1. amorphous Ga-Zn-O with Ga:Zn = 5:1, H atom (of a hydroxyl; nearest O at 1.019 and 1.48 Å; its O has Ga at 1.94 Å (which has 3 O), Ga at 2.03 Å (6 O), Zn at 2.10 Å (5 O)) at interstitial H (charge -1; as a hydroxyl; nearest metals Zn at 2.5 Å, Ga at 2.5 Å, Ga at 2.6 Å, Ga at 2.6 Å and Ga at 2.8 Å): HSE06 on r2SCAN geometries (remark: such values missed their lab check, which had only other elements; a learned potential made the glass; metals trap two of the electrons) ²H quadrupolar coupling constant (C_Q) 0.148 MHz, quadrupolar asymmetry parameter ηQ 0.05
2. InGaZnO4 (amorphous, low density, 5.24 g/cm³), H atom (of a hydroxyl; nearest O at 0.968 and 2.50 Å; its O has Zn at 2.03 Å (which has 4 O), Zn at 2.12 Å (5 O), In at 2.37 Å (5 O)) at interstitial H (charge -1; as a hydroxyl; nearest metals Zn at 2.5 Å, Zn at 2.6 Å, In at 2.8 Å, Ga at 2.9 Å and Zn at 3.1 Å): r2SCAN (remark: such values missed their lab check, which had only other elements; a learned potential made the glass; the structure isn't a minimum in HSE06; metals trap two of the electrons, and in HSE06 such forms are almost never as stable as charge +1) ²H quadrupolar coupling constant (C_Q) 0.299 MHz, quadrupolar asymmetry parameter ηQ 0.05
3. amorphous In-Ga-Zn oxide (In:Ga:Zn = 1:4:1), H atom (neighbours Ga at 1.55 Å (which has 3 O); nearest O at 2.46 and 2.50 Å) at an O vacancy with one H 2.5 Å away (charge +1; as H on metal; the missing O was bonded to 3 Ga; the metals nearest to the vacant site are Ga at 1.8 Å, Ga at 2.2 Å, Ga at 2.3 Å, Zn at 2.8 Å and Ga at 3.1 Å): r2SCAN (remark: such values missed their lab check, which had only other elements; a learned potential made the glass) ²H quadrupolar coupling constant (C_Q) 0.084 MHz, quadrupolar asymmetry parameter ηQ 0.07
4. amorphous Ga-Zn-O with Ga:Zn = 2:1, H atom (neighbours Zn at 1.75 Å (which has 2 O), Ga at 1.82 Å (4 O), Zn at 2.19 Å (4 O); nearest O at 2.32 and 2.37 Å) at an O vacancy with one H 2.3 Å away (charge -1; as H on metal; the missing O was bonded to 2 Ga and 1 Zn; the metals nearest to the vacant site are Zn at 1.2 Å, Ga at 1.7 Å, Ga at 2.5 Å, Ga at 3.0 Å and Ga at 3.1 Å): LAK on r2SCAN geometries (remark: such values missed their lab check, which had only other elements; a learned potential made the glass; metals trap two of the electrons) ²H quadrupolar coupling constant (C_Q) 0.037 MHz, quadrupolar asymmetry parameter ηQ 0.62
5. amorphous Ga-Zn oxide (Ga:Zn = 1:5), H atom (of a hydroxyl; nearest O at 0.990 and 1.70 Å; its O has Zn at 2.00 Å (which has 3 O), Zn at 2.10 Å (4 O), Zn at 2.20 Å (5 O)) at interstitial H (charge -1; as a hydroxyl; nearest metals Zn at 2.3 Å, Zn at 2.4 Å, Zn at 2.6 Å, Ga at 2.6 Å and Zn at 2.6 Å): r2SCAN (remark: such values missed their lab check, which had only other elements; a learned potential made the glass; metals trap two of the electrons, and in HSE06 such forms are almost never as stable as charge +1; includes a lasting rearrangement of the glass) ²H quadrupolar coupling constant (C_Q) 0.215 MHz, quadrupolar asymmetry parameter ηQ 0.02
6. amorphous In-Zn-O with In:Zn = 2:1, H atom (neighbours In at 1.82 Å (which has 5 O), In at 1.87 Å (5 O); nearest O at 2.56 and 2.72 Å) at interstitial H (charge -1; as H on metal; nearest metals In at 1.8 Å, In at 1.9 Å, Zn at 2.6 Å, In at 3.2 Å and Zn at 3.5 Å): LAK on r2SCAN geometries (remark: such values missed their lab check, which had only other elements; a learned potential made the glass; usually not the lowest form at this charge) ²H quadrupolar coupling constant (C_Q) 0.081 MHz, quadrupolar asymmetry parameter ηQ 0.11
7. amorphous mixed oxide of indium, gallium and zinc in the atomic proportions 3:2:1, H atom (neighbours Zn at 1.71 Å (which has 4 O), Zn at 1.76 Å (4 O); nearest O at 2.55 and 2.62 Å) at an O vacancy with one H 2.9 Å away (charge -1; as H on metal; the missing O was bonded to 1 In, 1 Ga and 2 Zn; the metals nearest to the vacant site are Ga at 1.7 Å, In at 1.9 Å, Zn at 2.2 Å, Zn at 2.3 Å and In at 3.6 Å): HSE06 on r2SCAN geometries (remark: such values missed their lab check, which had only other elements; a learned potential made the glass; it may ionize in a larger cell; metals trap two of the electrons, and in HSE06 such forms are almost never as stable as charge +1) ²H quadrupolar coupling constant (C_Q) 0.064 MHz, quadrupolar asymmetry parameter ηQ 0.14
8. amorphous In-Zn-O with In:Zn = 1:1, H atom (neighbours In at 1.95 Å (which has 5 O), In at 1.95 Å (5 O); nearest O at 2.66 and 2.67 Å) at an O vacancy holding two H (charge 0; as two H on metals; the missing O was bonded to 3 In; nearest metals In at 1.9 Å, In at 2.3 Å, In at 2.4 Å, Zn at 3.2 Å and Zn at 3.3 Å): LAK on r2SCAN geometries (remark: such values missed their lab check, which had only other elements; a learned potential made the glass; includes a lasting rearrangement of the glass) ²H quadrupolar coupling constant (C_Q) 0.061 MHz, quadrupolar asymmetry parameter ηQ 0.05